Relaxed structures from a DFT study of SiHCl2 adsorbed on Si-terminated NbSi2(10-12) precovered with 6.5 Br per nm²

They can include metastable forms and reference structures, such as a clean host or a free molecule. Learned potentials proposed many of the starting structures, and made any amorphous part.

A slab (Br10Cl2HNb27Si61), relaxed in rev-vdW-DF2 with the first 45 atoms held:
101
Lattice="14.3393 0 0 -4.658 10.7008 0 0 0 25" pbc="T T F"
Si 10.837 1.617 6
Si 6.56 2.243 6.037
Si -0.275 5.184 6
Si 9.787 5.81 6.037
Si 2.952 8.751 6
Si -1.325 9.377 6.037
Si 13.782 0.504 6.487
Si 2.67 4.071 6.487
Si 5.897 7.638 6.487
Nb 8.364 0.541 6.881
Si 4.105 1.081 6.863
Nb 11.592 4.108 6.881
Si 7.332 4.648 6.863
Nb 0.479 7.674 6.881
Si 10.559 8.215 6.863
Nb 0.284 2.986 7.313
Nb 3.511 6.553 7.313
Nb 6.738 10.12 7.313
Nb 1.702 0.082 7.744
Nb 4.929 3.648 7.744
Nb 8.156 7.215 7.744
Si 9.119 3.031 7.763
Si -1.993 6.598 7.763
Si 1.234 10.165 7.763
Si 12.238 1.901 8.138
Si 1.126 5.468 8.138
Si 4.353 9.035 8.138
Si 6.803 2.023 8.588
Si 2.526 2.649 8.626
Si 10.03 5.59 8.588
Si 5.753 6.216 8.626
Si -1.082 9.157 8.588
Si 8.981 9.783 8.626
Si 9.748 0.911 9.076
Si -1.364 4.478 9.076
Si 1.863 8.045 9.076
Nb 4.331 0.947 9.47
Si 0.071 1.487 9.451
Nb 7.558 4.514 9.47
Si 3.298 5.054 9.451
Nb 10.785 8.081 9.47
Si 6.525 8.621 9.451
Nb 10.589 3.393 9.901
Nb -0.523 6.96 9.901
Nb 2.704 10.526 9.901
Nb 12.006 0.492 10.286
Si 5.086 3.412 10.323
Nb 0.903 4.076 10.335
Si 8.324 7.012 10.316
Nb 4.128 7.642 10.296
Si -2.796 10.584 10.357
Si 8.208 2.288 10.715
Si 11.401 5.879 10.663
Si 0.342 9.42 10.724
Si 1.759 6.686 11.118
Si 4.951 10.213 11.148
Si 12.86 3.076 11.201
Si 5.952 5.992 11.203
Si 2.676 2.402 11.268
Si 9.178 9.577 11.251
Si 8.943 4.917 11.714
Si 5.756 1.301 11.782
Si -2.139 8.463 11.757
Nb 0.245 1.381 12.041
Nb 3.572 4.992 11.961
Si -0.811 5.409 12.007
Nb 6.737 8.537 11.984
Si 10.418 1.86 12.207
Si 2.578 9.019 12.152
Nb 3.431 0.164 12.443
Nb 6.59 3.804 12.403
Nb 9.808 7.364 12.415
Nb 11.172 4.418 12.778
Nb 0.163 7.872 12.842
Si 12.201 0.196 12.904
Nb 8.027 0.839 12.889
Si 4.424 7.505 12.882
Si 1.267 4.848 12.961
Si 4.256 2.769 13.074
Si 7.424 6.349 13.116
Si -3.619 9.919 13.158
Si -2.215 6.672 13.478
Si 8.844 3.194 13.553
Si 5.188 9.82 13.747
Si 1.124 10.154 13.723
Si 12.455 2.371 13.798
Si 2.384 6.763 13.938
Br 0.73 2.918 14.357
Br 6.403 5.159 14.889
Br 9.793 8.579 14.9
Br 3.715 1.463 14.955
Br 9.942 4.479 15.242
Br -1.038 7.406 15.321
Br 8.117 1.576 15.509
Br 5.674 9.268 15.919
Br 1.426 9.713 15.978
Br 2.744 6.112 16.086
Si 12.344 2.069 16.177
H 11.012 1.652 16.682
Cl 13.728 0.669 16.831
Cl -1.478 3.851 17.113

A slab (Br10Cl2HNb27Si61), relaxed in rev-vdW-DF2 with the first 45 atoms held:
101
Lattice="14.3393 0 0 -4.658 10.7008 0 0 0 25" pbc="T T F"
Si 10.837 1.617 6
Si 6.56 2.243 6.037
Si -0.275 5.184 6
Si 9.787 5.81 6.037
Si 2.952 8.751 6
Si -1.325 9.377 6.037
Si 13.782 0.504 6.487
Si 2.67 4.071 6.487
Si 5.897 7.638 6.487
Nb 8.364 0.541 6.881
Si 4.105 1.081 6.863
Nb 11.592 4.108 6.881
Si 7.332 4.648 6.863
Nb 0.479 7.674 6.881
Si 10.559 8.215 6.863
Nb 0.284 2.986 7.313
Nb 3.511 6.553 7.313
Nb 6.738 10.12 7.313
Nb 1.702 0.082 7.744
Nb 4.929 3.648 7.744
Nb 8.156 7.215 7.744
Si 9.119 3.031 7.763
Si -1.993 6.598 7.763
Si 1.234 10.165 7.763
Si 12.238 1.901 8.138
Si 1.126 5.468 8.138
Si 4.353 9.035 8.138
Si 6.803 2.023 8.588
Si 2.526 2.649 8.626
Si 10.03 5.59 8.588
Si 5.753 6.216 8.626
Si -1.082 9.157 8.588
Si 8.981 9.783 8.626
Si 9.748 0.911 9.076
Si -1.364 4.478 9.076
Si 1.863 8.045 9.076
Nb 4.331 0.947 9.47
Si 0.071 1.487 9.451
Nb 7.558 4.514 9.47
Si 3.298 5.054 9.451
Nb 10.785 8.081 9.47
Si 6.525 8.621 9.451
Nb 10.589 3.393 9.901
Nb -0.523 6.96 9.901
Nb 2.704 10.526 9.901
Nb 12.013 0.498 10.3
Si 5.085 3.424 10.338
Nb 0.902 4.074 10.332
Nb 4.133 7.63 10.29
Si -2.816 10.589 10.345
Si 8.353 7.013 10.367
Si 8.206 2.306 10.707
Si 11.386 5.858 10.691
Si 0.332 9.411 10.706
Si 1.762 6.677 11.107
Si 4.96 10.201 11.122
Si 12.833 3.062 11.229
Si 5.951 5.968 11.199
Si 9.187 9.551 11.247
Si 2.678 2.424 11.263
Si 5.725 1.314 11.739
Si 8.925 4.886 11.716
Si -2.155 8.473 11.744
Nb 0.242 1.379 12.001
Nb 3.565 4.987 11.97
Si -0.816 5.387 11.995
Nb 6.736 8.536 11.994
Si 2.595 8.983 12.096
Si 10.382 1.844 12.152
Nb 3.379 0.184 12.434
Nb 6.603 3.759 12.445
Nb 9.773 7.319 12.642
Nb 7.977 0.771 12.791
Nb 11.149 4.431 12.826
Nb 0.175 7.868 12.839
Si 12.178 0.308 12.926
Si 4.451 7.523 12.879
Si 1.263 4.931 12.976
Si 4.237 2.766 13.1
Si 7.347 6.328 13.144
Si -3.628 9.963 13.144
Si -2.16 6.722 13.45
Si 1.042 10.183 13.474
Si 8.909 3.03 13.662
Si 5.265 9.96 13.734
Si 2.41 6.854 13.949
Si 12.338 2.425 14.032
Br 0.619 2.957 14.304
Br 6.352 5.109 14.918
Br 9.894 5.671 14.91
Br 3.538 1.455 14.954
Br 9.666 8.965 14.96
Br 6.875 0.252 15.323
Br -1.015 7.485 15.321
Br 9.234 2.648 15.943
Br 5.674 9.362 15.92
Br 2.733 6.394 16.148
Si 12.518 2.036 16.42
Cl -0.062 1.072 17.006
H 11.456 1.276 17.114
Cl -1.72 3.952 17.213

A slab (Br10Cl2HNb27Si61), relaxed in rev-vdW-DF2 with the first 45 atoms held:
101
Lattice="14.3393 0 0 -4.658 10.7008 0 0 0 25" pbc="T T F"
Si 10.837 1.617 6
Si 6.56 2.243 6.037
Si -0.275 5.184 6
Si 9.787 5.81 6.037
Si 2.952 8.751 6
Si -1.325 9.377 6.037
Si 13.782 0.504 6.487
Si 2.67 4.071 6.487
Si 5.897 7.638 6.487
Nb 8.364 0.541 6.881
Si 4.105 1.081 6.863
Nb 11.592 4.108 6.881
Si 7.332 4.648 6.863
Nb 0.479 7.674 6.881
Si 10.559 8.215 6.863
Nb 0.284 2.986 7.313
Nb 3.511 6.553 7.313
Nb 6.738 10.12 7.313
Nb 1.702 0.082 7.744
Nb 4.929 3.648 7.744
Nb 8.156 7.215 7.744
Si 9.119 3.031 7.763
Si -1.993 6.598 7.763
Si 1.234 10.165 7.763
Si 12.238 1.901 8.138
Si 1.126 5.468 8.138
Si 4.353 9.035 8.138
Si 6.803 2.023 8.588
Si 2.526 2.649 8.626
Si 10.03 5.59 8.588
Si 5.753 6.216 8.626
Si -1.082 9.157 8.588
Si 8.981 9.783 8.626
Si 9.748 0.911 9.076
Si -1.364 4.478 9.076
Si 1.863 8.045 9.076
Nb 4.331 0.947 9.47
Si 0.071 1.487 9.451
Nb 7.558 4.514 9.47
Si 3.298 5.054 9.451
Nb 10.785 8.081 9.47
Si 6.525 8.621 9.451
Nb 10.589 3.393 9.901
Nb -0.523 6.96 9.901
Nb 2.704 10.526 9.901
Nb 11.999 0.503 10.28
Si 5.061 3.426 10.311
Si 8.33 7.022 10.312
Nb 4.124 7.636 10.295
Si -2.801 10.583 10.334
Nb 0.9 4.084 10.352
Si 8.206 2.29 10.686
Si 11.412 5.856 10.668
Si 0.341 9.397 10.747
Si 9.18 9.572 11.133
Si 4.965 10.178 11.133
Si 12.849 3.078 11.205
Si 5.913 5.965 11.164
Si 1.738 6.696 11.156
Si 2.663 2.439 11.329
Si 5.714 1.331 11.723
Si 8.964 4.854 11.697
Si -2.097 8.43 11.76
Nb 0.235 1.35 12.008
Nb 3.57 4.983 11.956
Si 10.4 1.868 12.135
Si -0.85 5.456 12.088
Nb 6.8 8.541 12.103
Si 2.614 9.002 12.181
Nb 3.348 0.169 12.431
Nb 6.557 3.772 12.374
Nb 9.777 7.363 12.412
Nb 7.979 0.812 12.817
Nb 11.162 4.403 12.808
Si 12.156 0.34 12.874
Si 4.498 7.534 12.881
Nb 0.207 7.887 12.95
Si 1.267 4.894 12.999
Si 7.417 6.212 13.008
Si -3.658 9.841 13.082
Si 4.223 2.743 13.243
Si 8.844 3.128 13.497
Si 0.995 10.294 13.466
Si -2.301 6.723 13.618
Si 5.247 10.05 13.76
Si 12.527 2.468 13.898
Si 2.5 6.763 13.923
Br 0.734 2.824 14.326
Br 8.442 8.485 14.503
Br 6.433 5.164 14.855
Br -2.395 10.296 15.035
Br 6.818 0.42 15.305
Br 9.856 4.246 15.291
Br 4.002 2.727 15.533
Cl 0.077 8.146 15.704
Si -1.458 6.667 15.762
Br 5.41 9.471 15.972
Br 12.361 1.753 16.09
H -0.71 5.411 16.065
Br 2.957 6.326 16.105
Cl -2.699 7.084 17.353

A slab (Br10Cl2HNb27Si61), relaxed in rev-vdW-DF2 with the first 45 atoms held:
101
Lattice="14.3393 0 0 -4.658 10.7008 0 0 0 25" pbc="T T F"
Si 10.837 1.617 6
Si 6.56 2.243 6.037
Si -0.275 5.184 6
Si 9.787 5.81 6.037
Si 2.952 8.751 6
Si -1.325 9.377 6.037
Si 13.782 0.504 6.487
Si 2.67 4.071 6.487
Si 5.897 7.638 6.487
Nb 8.364 0.541 6.881
Si 4.105 1.081 6.863
Nb 11.592 4.108 6.881
Si 7.332 4.648 6.863
Nb 0.479 7.674 6.881
Si 10.559 8.215 6.863
Nb 0.284 2.986 7.313
Nb 3.511 6.553 7.313
Nb 6.738 10.12 7.313
Nb 1.702 0.082 7.744
Nb 4.929 3.648 7.744
Nb 8.156 7.215 7.744
Si 9.119 3.031 7.763
Si -1.993 6.598 7.763
Si 1.234 10.165 7.763
Si 12.238 1.901 8.138
Si 1.126 5.468 8.138
Si 4.353 9.035 8.138
Si 6.803 2.023 8.588
Si 2.526 2.649 8.626
Si 10.03 5.59 8.588
Si 5.753 6.216 8.626
Si -1.082 9.157 8.588
Si 8.981 9.783 8.626
Si 9.748 0.911 9.076
Si -1.364 4.478 9.076
Si 1.863 8.045 9.076
Nb 4.331 0.947 9.47
Si 0.071 1.487 9.451
Nb 7.558 4.514 9.47
Si 3.298 5.054 9.451
Nb 10.785 8.081 9.47
Si 6.525 8.621 9.451
Nb 10.589 3.393 9.901
Nb -0.523 6.96 9.901
Nb 2.704 10.526 9.901
Nb 12.013 0.486 10.29
Si 5.063 3.418 10.305
Nb 0.894 4.08 10.342
Si 8.332 7.038 10.32
Nb 4.124 7.635 10.293
Si -2.815 10.578 10.356
Si 8.21 2.288 10.684
Si 11.402 5.873 10.677
Si 0.327 9.413 10.713
Si 5.901 5.955 11.148
Si 1.746 6.688 11.118
Si 4.964 10.177 11.13
Si 12.854 3.053 11.22
Si 2.654 2.418 11.258
Si 9.259 9.604 11.273
Si 5.724 1.304 11.733
Si 8.973 4.848 11.693
Si -2.164 8.479 11.783
Nb 3.553 4.995 11.955
Si -0.847 5.427 12.031
Nb 0.257 1.343 12.053
Si 10.4 1.862 12.132
Nb 6.771 8.527 12.084
Si 2.593 8.992 12.119
Nb 3.379 0.197 12.424
Nb 6.567 3.754 12.368
Nb 9.749 7.353 12.446
Nb 7.983 0.799 12.818
Nb 11.16 4.395 12.824
Si 12.155 0.333 12.888
Si 4.452 7.53 12.894
Nb 0.156 7.864 12.858
Si 4.24 2.783 13.048
Si 1.254 4.957 12.977
Si 7.383 6.177 12.99
Si -3.539 9.855 13.423
Si 8.831 3.122 13.496
Si -2.292 6.702 13.542
Si 1.027 10.202 13.486
Si 5.248 10.037 13.761
Si 12.491 2.467 13.927
Si 2.419 6.853 13.948
Br 0.635 2.916 14.362
Br 8.188 8.33 14.432
Br 3.608 1.606 14.921
Br 6.344 5.124 14.856
Br 6.872 0.346 15.326
Br 9.814 4.28 15.267
Br -0.92 7.402 15.309
Si -3.708 9.637 15.885
Br 5.412 9.477 15.985
Br 12.234 1.829 16.127
Br 2.738 6.393 16.15
H 9.5 10.479 16.351
Cl 10.298 7.741 16.727
Cl -2.1 10.29 17.054

A slab (Br10Cl2HNb27Si61), relaxed in rev-vdW-DF2 with the first 45 atoms held:
101
Lattice="14.3393 0 0 -4.658 10.7008 0 0 0 25" pbc="T T F"
Si 10.837 1.617 6
Si 6.56 2.243 6.037
Si -0.275 5.184 6
Si 9.787 5.81 6.037
Si 2.952 8.751 6
Si -1.325 9.377 6.037
Si 13.782 0.504 6.487
Si 2.67 4.071 6.487
Si 5.897 7.638 6.487
Nb 8.364 0.541 6.881
Si 4.105 1.081 6.863
Nb 11.592 4.108 6.881
Si 7.332 4.648 6.863
Nb 0.479 7.674 6.881
Si 10.559 8.215 6.863
Nb 0.284 2.986 7.313
Nb 3.511 6.553 7.313
Nb 6.738 10.12 7.313
Nb 1.702 0.082 7.744
Nb 4.929 3.648 7.744
Nb 8.156 7.215 7.744
Si 9.119 3.031 7.763
Si -1.993 6.598 7.763
Si 1.234 10.165 7.763
Si 12.238 1.901 8.138
Si 1.126 5.468 8.138
Si 4.353 9.035 8.138
Si 6.803 2.023 8.588
Si 2.526 2.649 8.626
Si 10.03 5.59 8.588
Si 5.753 6.216 8.626
Si -1.082 9.157 8.588
Si 8.981 9.783 8.626
Si 9.748 0.911 9.076
Si -1.364 4.478 9.076
Si 1.863 8.045 9.076
Nb 4.331 0.947 9.47
Si 0.071 1.487 9.451
Nb 7.558 4.514 9.47
Si 3.298 5.054 9.451
Nb 10.785 8.081 9.47
Si 6.525 8.621 9.451
Nb 10.589 3.393 9.901
Nb -0.523 6.96 9.901
Nb 2.704 10.526 9.901
Nb 12.003 0.494 10.347
Si 5.11 3.446 10.341
Nb 0.889 4.07 10.291
Si 8.324 6.994 10.335
Nb 4.107 7.633 10.311
Si -2.801 10.547 10.316
Si 8.169 2.29 10.714
Si 11.462 5.869 10.726
Si 0.28 9.42 10.708
Si 12.858 3.097 11.142
Si 5.935 5.98 11.113
Si 2.696 2.409 11.167
Si 1.769 6.671 11.181
Si 9.096 9.502 11.193
Si 4.967 10.227 11.232
Si 5.71 1.337 11.642
Si 8.99 4.876 11.701
Si -2.145 8.419 11.775
Nb 0.336 1.4 11.939
Nb 3.528 4.958 12.032
Nb 6.712 8.444 12.044
Si 10.339 1.826 12.068
Si 2.396 9.025 12.097
Si -0.636 5.459 12.226
Nb 3.326 0.204 12.419
Nb 6.566 3.796 12.548
Nb 9.823 7.285 12.458
Nb 11.272 4.334 12.829
Nb 7.868 0.865 12.929
Si 1.202 3.794 12.874
Nb 0.114 7.986 12.869
Si 12.399 1.006 12.976
Si -3.694 9.817 13.099
Si 4.123 2.712 13.151
Si 7.457 6.232 13.167
Si 4.421 8.923 13.206
Si 8.945 3.138 13.502
Si 4.978 6.525 13.603
Si 0.94 10.387 13.596
Si 1.721 6.074 13.718
Si -2.194 6.685 13.706
Si -0.923 3.073 13.845
Br 7.426 9.815 14.368
H 6.457 3.912 14.462
Si 6.502 2.284 14.744
Br 8.826 6.812 15.027
Br -2.437 10.471 14.996
Br 4.173 10.326 15.159
Br 10.255 3.728 15.326
Cl 4.33 2.43 15.503
Br 0.732 8.968 15.482
Br 1.774 5.517 15.932
Br 5.214 6.585 15.895
Br -0.601 2.535 16.038
Br -2.084 6.772 15.993
Cl 7.273 2.414 16.674
